LAK on r²SCAN geometries gives an In atom (bonded to 6 O at 2.19 to 2.26 Å) in amorphous In2O3 (defect-free, quenched sample 3) (remark: such values missed their lab check, which had only other elements; a learned potential made the glass) an indium-115 quadrupolar coupling C_Q of -84 MHz.

HSE06 on r²SCAN geometries gives an In atom (bonded to 5 O; 3.31 Å from the defect) at an O vacancy holding two H (charge 0; as two H on metals; the missing O was bonded to 2 In and 2 Ga; nearest metals Ga at 2.1 Å, In at 2.1 Å, Ga at 2.2 Å, In at 2.5 Å and Ga at 3.3 Å) in amorphous InGaO_x (In/Ga = 3/1) (remark: such values missed their lab check, which had only other elements; a learned potential made the glass) an indium-115 quadrupolar coupling C_Q of -242 MHz.

LAK on r²SCAN geometries gives an In atom (bonded to 6 O; 3.82 Å from the defect) at interstitial H (charge -1; as H on metal; nearest metals In at 1.8 Å, In at 2.1 Å, Zn at 2.2 Å, Zn at 2.8 Å and Ga at 3.0 Å) in amorphous In-Ga-Zn oxide (In:Ga:Zn = 4:1:1) (remark: such values missed their lab check, which had only other elements; a learned potential made the glass; the structure isn't a minimum in HSE06; usually not the lowest form at this charge) an indium-115 quadrupolar coupling C_Q of -235 MHz.

HSE06 on r²SCAN geometries predicts that an In atom (bonded to 6 O at 2.09 to 2.61 Å) in a-InGaZnO (In:Ga:Zn = 2:1:1) (pristine structure from quench run 2) (remark: such values missed their lab check, which had only other elements; a learned potential made the glass) has an indium-115 quadrupolar coupling C_Q of 166 MHz.

r2SCAN predicts that an In atom (bonded to 5 O; 3.09 Å from the defect) at an O vacancy (charge 0; the missing O was bonded to 1 In, 1 Ga and 1 Zn; nearest metals Zn at 1.6 Å, Ga at 1.8 Å, In at 2.5 Å, Zn at 2.6 Å and In at 3.1 Å) in amorphous InGaZnO4 of low density (5.24 g/cm³) (remark: such values missed their lab check, which had only other elements; a learned potential made the glass; the sign means little, as η is near 1) has an indium-115 quadrupolar coupling C_Q of -158 MHz and a η_Q of 0.99.

HSE06 on r²SCAN geometries predicts that an In atom (bonded to 6 O; 3.66 Å from the defect) at an O vacancy (charge 0; the missing O was bonded to 1 In and 3 Zn; nearest metals Zn at 1.7 Å, Zn at 1.8 Å, In at 2.0 Å, Zn at 2.4 Å and In at 3.3 Å) in amorphous InZnO_x (In/Zn = 1/3) (remark: such values missed their lab check, which had only other elements; a learned potential made the glass) has an indium-115 quadrupolar coupling C_Q of 55 MHz.

r2SCAN predicts that an In atom (bonded to 5 O; to 6 O without the defect; 2.99 Å from the defect) at interstitial H (charge -1; as a hydroxyl; nearest metals Ga at 2.3 Å, In at 2.5 Å, In at 2.5 Å, In at 2.8 Å and Ga at 2.9 Å) in amorphous In-Ga-Zn oxide (In:Ga:Zn = 3:1:1) (remark: such values missed their lab check, which had only other elements; a learned potential made the glass; it may ionize in a larger cell; metals trap two of the electrons, and in HSE06 such forms are almost never as stable as charge +1; includes a lasting rearrangement of the glass) has an indium-115 quadrupolar coupling C_Q of 298 MHz and a η_Q of 0.27.

LAK on r²SCAN geometries gives an In atom (bonded to 5 O at 2.07 to 2.27 Å) in a-InGaZnO (In:Ga:Zn = 2:2:1) (pristine structure from quench run 6) (remark: such values missed their lab check, which had only other elements; a learned potential made the glass) an indium-115 quadrupolar coupling C_Q of -163 MHz.